When (001) cleavage of ruthenia (space group #136) (rutile-type structure, cut between atomic planes 1.55 Å apart, with Ru and O outermost on both sides) is calculated with r²SCAN+rVV10 on r²SCAN geometries (remark: not checked against measurements), the relaxed work of separation W_sep in the 1×1 surface cell (both surfaces combined) is 4.51 J m-2.
We ran DFT-PBEsol on brittle cleavage along a (100) sheet of P solutes occupying Fe lattice sites in elemental iron (space group #229) (3.22 P per nm² or 1 per 4 primitive cells of the plane, neutral cell, cut between atomic planes 1.39 Å apart) (remark: not checked against measurements) and found that its relaxed cleavage energy (sum over both faces) is 5.62 J m-2.
When (111) cleavage of boron monophosphide (space group #216) (cut between atomic planes 1.96 Å apart, with B outermost on one side and P on the other) is calculated with PBEsol on rescaled r²SCAN geometries (remark: not checked against measurements; may depend on the slab's thickness), the relaxed work of separation W_sep in the 1×1 surface cell (both surfaces combined) is 5.18 J m-2 and the rigid decohesion energy (sum over both surfaces, no relaxation) is 5.84 J m-2.
We ran PBEsol on rescaled r²SCAN geometries on (0001) cleavage of tantalum disilicide (space group #180) (C40 structure, cut between atomic planes 2.19 Å apart, with Ta and Si outermost on both sides) (remark: not checked against measurements) and found that its relaxed work of separation W_sep in the 1×1 surface cell (both surfaces combined) is 5.21 J m-2, its rigid decohesion energy (sum over both surfaces, no relaxation) is 5.46 J m-2 and its peak cohesive stress in unrelaxed cleavage, approximated by the stress at r2SCAN's peak-stress opening is 39.7 GPa.
When cleavage on the (10-10) plane of MoC (space group P-6m2) (WC-type structure, with a stepped cut in a cell of 5.64 × 5.82 Å) is calculated with RPBE on rescaled r²SCAN geometries (remark: not checked against measurements), the ideal work of separation to form two relaxed surfaces in the most favorable configuration found with r2SCAN is 5.14 J m-2.
When brittle cleavage along a (100) sheet of Rh solutes occupying Mo lattice sites in molybdenum (space group #229) (2.52 Rh per nm² or 1 per 4 primitive cells of the plane, neutral cell, cut between atomic planes 1.58 Å apart) is calculated with PBEsol on rescaled r²SCAN geometries (remark: not checked against measurements; may be of another magnetic state), the relaxed cleavage energy (sum over both faces) is 6.32 J m-2.
When (101) cleavage of palladium monosilicide (space group #62) (MnP-type structure, axes b < a < c, cut between atomic planes 0.85 Å apart, with Si outermost on both sides) is calculated with RPBE on rescaled r²SCAN geometries (remark: not checked against measurements), the relaxed work of separation W_sep in the 1×1 surface cell (both surfaces combined) is 2.05 J m-2, the rigid decohesion energy (sum over both surfaces, no relaxation) is 2.58 J m-2 and the peak cohesive stress in unrelaxed cleavage, approximated by the stress at r2SCAN's peak-stress opening is 21.2 GPa.
When (110) cleavage of iridium (space group #225) (cut between atomic planes 1.36 Å apart) is calculated with RPBE on rescaled r²SCAN geometries (remark: not checked against measurements; may be of another magnetic state), the relaxed work of separation W_sep in the 1×1 surface cell (both surfaces combined) is 5.31 J m-2, the rigid decohesion energy (sum over both surfaces, no relaxation) is 5.70 J m-2 and the peak cohesive stress in unrelaxed cleavage, approximated by the stress at r2SCAN's peak-stress opening is 36.0 GPa.